Simulation summary

Within r²SCAN+rVV10, TbLiCs₂Cl₆ (Fm3̄m) is found to have a highest ν_NQR(Cl) of 3.90 MHz.

GdLiRb₂Cl₆ (Fm3̄m) was studied in r²SCAN+rVV10, where its highest ν_NQR(Cl) equals 3.03 MHz.

Within r²SCAN+U, K2AgCuF6 (Fm-3m) is found to have a highest ν_NQR(Cu) of 0.096 MHz, a zz component of the F electric-field-gradient tensor in its principal axis system of 13.4 ×10²¹ V/m² and an electric field gradient asymmetry η at the fluorine nucleus of 0.00.

Within r2SCAN, ReTmSr₂O₆ (Fm3̄m) is found to have a highest ν_NQR(O) of 0.255 MHz.